DFT results

YbFeNiGe2 (I-4m2) by r2SCAN meta-GGA -> mean Bader charge (Yb) 1.46 e, mean Bader charge (Fe) 0.19 e, mean Bader charge (Ni) -0.33 e, mean Bader charge (Ge) -0.66 e
Mg7Au2Ga (P3m1) by r2SCAN meta-GGA -> mean Bader charge (Mg) 1.47 e, mean Bader charge (Au) -3.54 e, mean Bader charge (Ga) -3.20 e
Ti2Pd9Cu (P4/mmm) by r2SCAN meta-GGA -> mean Bader charge (Ti) 1.60 e, mean Bader charge (Pd) -0.38 e, mean Bader charge (Cu) 0.25 e
In3PS3 (Pmn21) by r2SCAN+rVV10 -> mean Bader charge (In) 1.20 e, mean Bader charge (P) -0.97 e, mean Bader charge (S) -0.88 e
Na3IO4 (Pmn21) by r2SCAN meta-GGA -> mean Bader charge (Na) 0.87 e, mean Bader charge (I) 2.55 e, mean Bader charge (O) -1.29 e
C21H16N2O (Cc) by r2SCAN+rVV10 -> mean Bader charge (C) 0.10 e, mean Bader charge (H) 0.11 e, mean Bader charge (O) -1.29 e, mean Bader charge (N) -1.32 e
CaMg2At6 (C2/m) by r2SCAN+rVV10 -> mean Bader charge (Ca) 1.47 e, mean Bader charge (Mg) 1.65 e, mean Bader charge (At) -0.79 e
Mg30FeCrO32 (Pmmm) by r2SCAN+U -> mean Bader charge (Mg) 1.74 e, mean Bader charge (Fe) 1.39 e, mean Bader charge (Cr) 1.42 e, mean Bader charge (O) -1.72 e
NaAgPuBr5 (C2/c) by r2SCAN+U -> mean Bader charge (Na) 0.89 e, mean Bader charge (Ag) 0.52 e, mean Bader charge (Pu) 1.95 e, mean Bader charge (Br) -0.67 e
Ag2In2Bi (P4/mbm) by r2SCAN meta-GGA -> mean Bader charge (Ag) -0.29 e, mean Bader charge (In) 0.32 e, mean Bader charge (Bi) -0.07 e
NiIr4CuGa2 (P4/mmm) by r2SCAN meta-GGA -> mean Bader charge (Ni) 0.44 e, mean Bader charge (Ir) -0.63 e, mean Bader charge (Cu) 0.35 e, mean Bader charge (Ga) 0.86 e
Sc2GeS4 (Pnma) by r2SCAN meta-GGA -> mean Bader charge (Sc) 1.87 e, mean Bader charge (Ge) 0.95 e, mean Bader charge (S) -1.17 e
La6PdAg5 (Cmmm) by r2SCAN meta-GGA -> mean Bader charge (La) 1.33 e, mean Bader charge (Pd) -1.65 e, mean Bader charge (Ag) -1.26 e
Sc4PdPt2Zn (R-3m) by r2SCAN meta-GGA -> mean Bader charge (Sc) 1.62 e, mean Bader charge (Pd) -1.34 e, mean Bader charge (Pt) -2.18 e, mean Bader charge (Zn) -0.79 e
Co3Ir (P63/mmc) by r2SCAN meta-GGA -> mean Bader charge (Co) 0.26 e, mean Bader charge (Ir) -0.77 e
Mg6RhGa12 (R-3) by r2SCAN meta-GGA -> mean Bader charge (Mg) 1.56 e, mean Bader charge (Rh) -1.42 e, mean Bader charge (Ga) -0.66 e
RbK2Pb2F7 (C2/m) by r2SCAN meta-GGA -> mean Bader charge (Rb) 0.91 e, mean Bader charge (K) 0.90 e, mean Bader charge (Pb) 1.55 e, mean Bader charge (F) -0.83 e
Ta2Nb5Sn (I4/mmm) by r2SCAN meta-GGA -> mean Bader charge (Ta) -0.08 e, mean Bader charge (Nb) 0.21 e, mean Bader charge (Sn) -0.89 e
C10H18Al2N2O12 (C2) by r2SCAN+rVV10 -> mean Bader charge (N) -1.16 e, mean Bader charge (H) 0.28 e, mean Bader charge (Al) 2.59 e, mean Bader charge (C) 0.85 e, mean Bader charge (O) -1.36 e
Mg2In2Bi3 (P-1) by r2SCAN+rVV10 -> mean Bader charge (Mg) 1.50 e, mean Bader charge (In) 0.16 e, mean Bader charge (Bi) -1.10 e
α-HC(NH2)2SnI3 (Amm2) by r2SCAN meta-GGA -> mean Bader charge (Sn) 0.97 e, mean Bader charge (C) 1.37 e, mean Bader charge (N) -1.31 e, mean Bader charge (H) 0.41 e, mean Bader charge (I) -0.59 e
Y3TiPt12 (P4/mmm) by r2SCAN meta-GGA -> mean Bader charge (Y) 1.80 e, mean Bader charge (Ti) 1.71 e, mean Bader charge (Pt) -0.59 e
CaLa5Se6 (C2/m) by r2SCAN+rVV10 -> mean Bader charge (Ca) 1.45 e, mean Bader charge (La) 1.55 e, mean Bader charge (Se) -1.53 e
VNiGa (P-62m) by r2SCAN meta-GGA -> mean Bader charge (V) 0.95 e, mean Bader charge (Ni) -0.74 e, mean Bader charge (Ga) -0.21 e
SiH4Te (Amm2) by r2SCAN+rVV10 -> mean Bader charge (Si) 2.01 e, mean Bader charge (H) -0.34 e, mean Bader charge (Te) -0.66 e
Cu6Zn8Al (R-3) by r2SCAN meta-GGA -> mean Bader charge (Cu) -0.51 e, mean Bader charge (Zn) 0.19 e, mean Bader charge (Al) 1.56 e
VTe (vanadium monotelluride) (P4/nmm) by r2SCAN+rVV10 -> mean Bader charge (V) 0.81 e, mean Bader charge (Te) -0.81 e
Ba2MnS4 (Pnma) by r2SCAN+rVV10 -> mean Bader charge (Ba) 1.51 e, mean Bader charge (Mn) 1.18 e, mean Bader charge (S) -1.05 e
RbNaTcF6 (P-31c) by r2SCAN meta-GGA -> mean Bader charge (Rb) 0.94 e, mean Bader charge (Na) 0.91 e, mean Bader charge (Tc) 2.41 e, mean Bader charge (F) -0.71 e
Zr2NiAl3 (P63/mmc) by r2SCAN meta-GGA -> mean Bader charge (Zr) 1.07 e, mean Bader charge (Ni) -2.12 e, mean Bader charge (Al) -0.01 e
Y2Pt3ZnGe4 (P-4m2) by r2SCAN meta-GGA -> mean Bader charge (Y) 1.80 e, mean Bader charge (Pt) -1.37 e, mean Bader charge (Zn) 0.25 e, mean Bader charge (Ge) 0.06 e
Ba2ZrIrO6 (Fm-3m) by r2SCAN meta-GGA -> mean Bader charge (Ba) 1.58 e, mean Bader charge (Zr) 2.57 e, mean Bader charge (Ir) 1.78 e, mean Bader charge (O) -1.25 e